Simulation summary

| Formula | Symmetry | Theory | Result |
|---|---|---|---|
| V₂Mo₂O₁₁ | R3̄m | GW (G0W0 from r2SCAN) | theoretical smallest direct gap 1.41 eV; theoretical electronic band gap Eg with SOC included 1.39 eV; theoretical minimum direct band gap with spin-orbit coupling 1.39 eV |
| PbCo(PO₄)₂ | C2/m | hybrid DFT (HSE06) | theoretical smallest direct gap 1.93 eV; theoretical electronic band gap Eg with SOC included 1.92 eV |